With r²SCAN, we obtain for the (11-20) surface of Mn2Co3 in R-3m a work function of 4.60 eV.
Calculations on the (10$\bar{1}$1) facet of tungsten rhenium carbide (WReC$_2$) in P6$_3$/mmc with r²SCAN yield a work function of 4.67 eV.
Calculations on the ($\bar{1}$12) facet of titanium chromium carbide (Ti$_5$Cr$_2$C$_7$) in P$\bar{1}$ with r²SCAN yield a work function of 4.22 eV.
Calculations on the (111) facet of intermetallic MnCo$_3$Ga$_4$ in P4/mmm with r²SCAN yield a work function of 4.56 eV.
Calculations on the (001) facet of intermetallic WOs in Pmma with r²SCAN yield a work function of 4.89 eV.
With r2SCAN+rVV10, we obtain for the (10$\bar{1}$1) facet of indium tin antimonide (InSn$_3$Sb) in R$\bar{3}$m a work function of 4.48 eV.
Calculations on the (012) facet of dihafnium silicide in Pnma with r²SCAN yield a work function of 3.63 eV.
Calculations on the (20$\bar{1}$) facet of C1 N3 Ti6 in P2$_1$/m with r²SCAN yield a work function of 4.08 eV.
Calculations on the (211) surface of VMo in Pm-3m with PBEsol yield a work function of 4.09 eV.
With r²SCAN, we obtain for the (310) surface of NbFe4Si2 in P42/mnm a work function of 4.26 eV.
With PBEsol, we obtain for the (100) facet of intermetallic FeNi in Fd$\bar{3}$m a work function of 4.71 eV.
Calculations on the (211) facet of yttrium iron silicide (YFe$_4$Si$_2$) in Pnnm with r²SCAN yield a work function of 3.98 eV.
With r²SCAN, we obtain for the (112) facet of vanadium tungsten germanide (V$_8$WGe) in P2/m a work function of 4.69 eV.
Calculations on the (110) facet of Cu$_2$MnAl Heusler alloy with r²SCAN yield a work function of 4.53 eV.
Calculations on the (110) facet of As1 Na1 O5 Tc1 in C2/c with r²SCAN yield a work function of 4.43 eV.
Calculations on the (111) surface of antiperovskite MgCo3C in Pm-3m with r²SCAN yield a work function of 4.61 eV.
Calculations on the (10$\bar{1}$7) facet of intermetallic SrCdInBi$_2$ in R$\bar{3}$m with r²SCAN yield a work function of 3.85 eV.
With r²SCAN, we obtain for the (113) facet of vanadium cobalt ruthenium silicide (VCoRuSi) in P4/nmm a work function of 4.38 eV.
Calculations on the (10$\bar{1}$2) facet of barium zinc germanide (BaZnGe) in P6$_3$/mmc with r²SCAN yield a work function of 2.99 eV.
With r²SCAN, we obtain for the (112) facet of vanadium iron gallium germanide (V$_5$Fe$_{10}$Ga$_4$Ge) in I4/m a work function of 4.08 eV.
Calculations on the (103) facet of intermetallic Nb$_2$V$_4$InSn in P4/mmm with r²SCAN yield a work function of 3.83 eV.
Calculations on the (100) facet of strontium silicide (SrSi$_6$) in Cmcm with r²SCAN yield a work function of 3.82 eV.
With r²SCAN, we obtain for the (01$\bar{1}$2) facet of magnesium indium tin antimonide (MgIn$_2$Sn$_2$Sb$_2$) in R$\bar{3}$m a work function of 4.15 eV.
With r²SCAN, we obtain for the (110) facet of platinum germanide (Pt$_5$Ge) in C2/m a work function of 5.41 eV.